Calculated properties

| Compound | Symmetry | Theory | Result |
|---|---|---|---|
| Ti6MnBi2 | P-62m | r²SCAN | states at the Fermi level per eV per atom of its element (Ti 3d) 0.81; states at the Fermi level per eV per atom of its element (Mn 3d) 0.47; states at the Fermi level per eV per atom of its element (Bi 6s) 0.003; states at the Fermi level per eV per atom of its element (Bi 6p) 0.054 |
| La<sub>2</sub>RuAu intermetallic | P2/m | r²SCAN | states at the Fermi level per eV per atom of its element (La 5d) 0.51; states at the Fermi level per eV per atom of its element (La 4f) 0.069; states at the Fermi level per eV per atom of its element (Ru 4d) 0.40; states at the Fermi level per eV per atom of its element (Au 5d) 0.046 |
| Ba2Ca2Au3 | C2/m | r²SCAN | states at the Fermi level per eV per atom of its element (Ba 5d) 0.75; states at the Fermi level per eV per atom of its element (Ca 3d) 0.44; states at the Fermi level per eV per atom of its element (Au 5d) 0.028 |
| ordered PtSb<sub>0.75</sub>As<sub>0.25</sub> | P-6m2 | r²SCAN | states at the Fermi level per eV per atom of its element (Pt 5d) 0.37; states at the Fermi level per eV per atom of its element (Sb 5s) 0.081; states at the Fermi level per eV per atom of its element (Sb 5p) 0.40; states at the Fermi level per eV per atom of its element (As 4s) 0.090; states at the Fermi level per eV per atom of its element (As 4p) 0.48 |
| IrGa<sub>2</sub>Sn intermetallic | Cmcm | r²SCAN | states at the Fermi level per eV per atom of its element (Ir 5d) 0.27; states at the Fermi level per eV per atom of its element (Ga 4s) 0.039; states at the Fermi level per eV per atom of its element (Ga 4p) 0.23; states at the Fermi level per eV per atom of its element (Sn 5s) 0.072; states at the Fermi level per eV per atom of its element (Sn 5p) 0.20 |
| niobium telluride (Nb<sub>3</sub>Te<sub>4</sub>) | C2/m | r²SCAN | states at the Fermi level per eV per atom of its element (Nb 4d) 0.29; states at the Fermi level per eV per atom of its element (Te 5s) 0.004; states at the Fermi level per eV per atom of its element (Te 5p) 0.055 |
| Pt<sub>6</sub>Cu<sub>5</sub>Au intermetallic | Immm | r²SCAN | states at the Fermi level per eV per atom of its element (Pt 5d) 0.93; states at the Fermi level per eV per atom of its element (Cu 3d) 0.44; states at the Fermi level per eV per atom of its element (Au 5d) 0.47 |
| MgHf3N4 | Pm-3m | r²SCAN | states at the Fermi level per eV per atom of its element (Hf 5d) 0.28; states at the Fermi level per eV per atom of its element (N 2p) 0.062 |
| niobium arsenide (Nb<sub>3</sub>As<sub>2</sub>) | P4/m | r²SCAN | states at the Fermi level per eV per atom of its element (Nb 4d) 0.81; states at the Fermi level per eV per atom of its element (As 4s) 0.011; states at the Fermi level per eV per atom of its element (As 4p) 0.081 |
| MnFePt<sub>6</sub> intermetallic | P4/mmm | r²SCAN | states at the Fermi level per eV per atom of its element (Mn 3d) 0.13; states at the Fermi level per eV per atom of its element (Fe 3d) 0.42; states at the Fermi level per eV per atom of its element (Pt 5d) 0.64 |
| strontium yttrium iron oxide (SrYFe<sub>2</sub>O<sub>6</sub>) | Pmn2<sub>1</sub> | r2SCAN+U | states at the Fermi level per eV per atom of its element (Sr 4d) 0.010; states at the Fermi level per eV per atom of its element (Y 4d) 0.013; states at the Fermi level per eV per atom of its element (Fe 3d) 0.27; states at the Fermi level per eV per atom of its element (O 2p) 0.24 |
| Sr<sub>2</sub>PtZn<sub>7</sub> intermetallic | P-4m2 | r²SCAN | states at the Fermi level per eV per atom of its element (Sr 4d) 0.73; states at the Fermi level per eV per atom of its element (Pt 5d) 0.23; states at the Fermi level per eV per atom of its element (Zn 3d) 0.007 |
| Ag<sub>2</sub>PSe<sub>5</sub> | P1 | r2SCAN+rVV10 | states at the Fermi level per eV per atom of its element (Ag 4d) 0.20; states at the Fermi level per eV per atom of its element (P 3p) 0.090; states at the Fermi level per eV per atom of its element (Se 4p) 0.38 |
| Ag<sub>4</sub>Zn<sub>4</sub>Al intermetallic | I4/mmm | r²SCAN | states at the Fermi level per eV per atom of its element (Ag 4d) 0.031; states at the Fermi level per eV per atom of its element (Zn 3d) 0.004; states at the Fermi level per eV per atom of its element (Al 3p) 0.33 |
| Sc2ZrCu | P4/mmm | r²SCAN | states at the Fermi level per eV per atom of its element (Sc 3d) 0.82; states at the Fermi level per eV per atom of its element (Zr 4d) 1.22; states at the Fermi level per eV per atom of its element (Cu 3d) 0.072 |
| Mg3Ni2Ge2 | Pbcm | r²SCAN | states at the Fermi level per eV per atom of its element (Ni 3d) 0.31; states at the Fermi level per eV per atom of its element (Ge 4s) 0.035; states at the Fermi level per eV per atom of its element (Ge 4p) 0.32 |
| niobium cobalt silicide (NbCoSi) | P4/nmm | r²SCAN | states at the Fermi level per eV per atom of its element (Nb 4d) 0.67; states at the Fermi level per eV per atom of its element (Co 3d) 0.44; states at the Fermi level per eV per atom of its element (Si 3p) 0.061 |
| Ca<sub>2</sub>NiGa<sub>3</sub> intermetallic | Cm | r²SCAN | states at the Fermi level per eV per atom of its element (Ca 3d) 0.29; states at the Fermi level per eV per atom of its element (Ni 3d) 0.45; states at the Fermi level per eV per atom of its element (Ga 4s) 0.036; states at the Fermi level per eV per atom of its element (Ga 4p) 0.31 |
| Pd5Pt2Al | Pbam | r²SCAN | states at the Fermi level per eV per atom of its element (Pd 4d) 1.12; states at the Fermi level per eV per atom of its element (Pt 5d) 1.22; states at the Fermi level per eV per atom of its element (Al 3p) 0.14 |
| Pd9Cu2Sb | P4/mmm | r²SCAN | states at the Fermi level per eV per atom of its element (Pd 4d) 0.89; states at the Fermi level per eV per atom of its element (Cu 3d) 0.16; states at the Fermi level per eV per atom of its element (Sb 5s) 0.037; states at the Fermi level per eV per atom of its element (Sb 5p) 0.30 |
| neptunium antimonide | P4/mmm | r2SCAN+rVV10 | states at the Fermi level per eV per atom of its element (Np 6d) 0.54; states at the Fermi level per eV per atom of its element (Np 5f) 0.56; states at the Fermi level per eV per atom of its element (Sb 5s) 0.017; states at the Fermi level per eV per atom of its element (Sb 5p) 0.23 |
| Sr<sub>2</sub>NiAsN | P4/mmm | r²SCAN | states at the Fermi level per eV per atom of its element (Sr 4d) 0.098; states at the Fermi level per eV per atom of its element (Ni 3d) 0.63; states at the Fermi level per eV per atom of its element (As 4s) 0.011; states at the Fermi level per eV per atom of its element (As 4p) 0.41; states at the Fermi level per eV per atom of its element (N 2p) 0.37 |
| lithium chromium sulfide (Li<sub>2</sub>CrS<sub>3</sub>) | C2/c | r²SCAN | states at the Fermi level per eV per atom of its element (Cr 3d) 0.43; states at the Fermi level per eV per atom of its element (S 3p) 0.32 |
| barium gold aluminum silicide (Ba<sub>2</sub>AuAl<sub>6</sub>Si<sub>4</sub>) | R-3m | r²SCAN | states at the Fermi level per eV per atom of its element (Ba 5d) 0.16; states at the Fermi level per eV per atom of its element (Au 5d) 0.031; states at the Fermi level per eV per atom of its element (Al 3p) 0.11; states at the Fermi level per eV per atom of its element (Si 3p) 0.20 |
| Nb6Cr5Mn | Immm | r²SCAN | states at the Fermi level per eV per atom of its element (Nb 4d) 0.50; states at the Fermi level per eV per atom of its element (Cr 3d) 0.96; states at the Fermi level per eV per atom of its element (Mn 3d) 0.59 |
| scandium iridium boride (Sc<sub>3</sub>Ir<sub>5</sub>B<sub>2</sub>) | P4/mbm | r²SCAN | states at the Fermi level per eV per atom of its element (Sc 3d) 0.086; states at the Fermi level per eV per atom of its element (Ir 5d) 0.15; states at the Fermi level per eV per atom of its element (B 2p) 0.065 |
| Ta<sub>5</sub>Nb<sub>4</sub>Al intermetallic | C2/m | r²SCAN | states at the Fermi level per eV per atom of its element (Ta 5d) 0.90; states at the Fermi level per eV per atom of its element (Nb 4d) 0.89; states at the Fermi level per eV per atom of its element (Al 3p) 0.27 |
| HfTiTaNb intermetallic | P4mm | r²SCAN | states at the Fermi level per eV per atom of its element (Hf 5d) 0.92; states at the Fermi level per eV per atom of its element (Ti 3d) 1.02; states at the Fermi level per eV per atom of its element (Ta 5d) 1.02; states at the Fermi level per eV per atom of its element (Nb 4d) 0.83 |
| V<sub>2</sub>Pd<sub>8</sub>Cu intermetallic | C2/m | r²SCAN | states at the Fermi level per eV per atom of its element (V 3d) 1.63; states at the Fermi level per eV per atom of its element (Pd 4d) 0.43; states at the Fermi level per eV per atom of its element (Cu 3d) 0.22 |
| CePa<sub>8</sub> intermetallic | I4/mmm | r²SCAN | states at the Fermi level per eV per atom of its element (Ce 5d) 0.33; states at the Fermi level per eV per atom of its element (Ce 4f) 1.20; states at the Fermi level per eV per atom of its element (Pa 6d) 0.36; states at the Fermi level per eV per atom of its element (Pa 5f) 1.21 |
| Ni7GaSi2 | I4/mmm | r²SCAN | states at the Fermi level per eV per atom of its element (Ni 3d) 0.34; states at the Fermi level per eV per atom of its element (Ga 4s) 0.029; states at the Fermi level per eV per atom of its element (Ga 4p) 0.20; states at the Fermi level per eV per atom of its element (Si 3p) 0.22 |
| hafnium titanium boride (HfTiB<sub>3</sub>) | Cmcm | r²SCAN | states at the Fermi level per eV per atom of its element (Hf 5d) 0.91; states at the Fermi level per eV per atom of its element (Ti 3d) 0.44; states at the Fermi level per eV per atom of its element (B 2p) 0.096 |